r²SCAN+rVV10 gives triclinic KY2CuBr8 (P-1, no. 2) a hole density of states mass of 8.7 m_e, an effective density of valence states at 300 K of 6.4e+20 per cm³ and a distance to the next valence band of 0.27 eV.

r²SCAN+rVV10 predicts that monoclinic In(O2)F4 (C2/m, no. 12) has a hole density of states mass of 5.1 m_e, an effective density of valence states at 300 K of 2.9e+20 per cm³ and a distance to the next valence band of its spin of 0.05 eV.

r²SCAN+rVV10 gives MgSnI4 (C2/m) a hole density of states mass of 0.72 m_e, an effective density of valence states at 300 K of 1.5e+19 per cm³ and a distance to the next valence band of 1.23 eV.

r²SCAN+rVV10 gives triclinic ReTcS4 (P-1, no. 2) a hole density of states mass of 2.1 m_e, an effective density of valence states at 300 K of 7.5e+19 per cm³ and a distance to the next valence band of 0.24 eV.

r²SCAN+rVV10 gives monoclinic Nb2Te6I (P21/c, no. 14) a hole density of states mass of 3.3 m_e, an effective density of valence states at 300 K of 1.5e+20 per cm³ and a distance to the next valence band of 0.00 eV.

r²SCAN+rVV10 predicts that GeSbSe (Pnna) has a hole density of states mass of 3.9 m_e, an effective density of valence states at 300 K of 1.9e+20 per cm³ and a distance to the next valence band of 0.00 eV.

r²SCAN+rVV10 predicts that AlPSe (C2/m) has a hole density of states mass of 1.6 m_e, an effective density of valence states at 300 K of 5.3e+19 per cm³ and a distance to the next valence band of 1.00 eV.

r²SCAN+rVV10 predicts that monoclinic C13H8CuN7S (P21/m, no. 11) has a hole density of states mass of 4.5 m_e, an effective density of valence states at 300 K of 2.4e+20 per cm³ and a distance to the next valence band of 0.00 eV.